DFT results

With r2SCAN on r2SCAN+rVV10 geometries, we obtain for a Cl atom (bonded to Si; accepting an H bond from O) of intact adsorbed SiMeCl3 on non-crystalline HfO2 carrying 6.7 OH per nm² of surface (0.84 nm⁻² coverage) (remark: one small patch, and a learned potential made the glass; at best metastable, as a reacted form is lower; a bond of the surface opens) a Bader charge of Cl (ground state) of -0.75 e, a Bader charge of Cl (with the core hole, counting its charge) of 0.00 e and an adsorbate's gain of Bader electrons with the core hole (which overstates the charge transfer) of 0.15.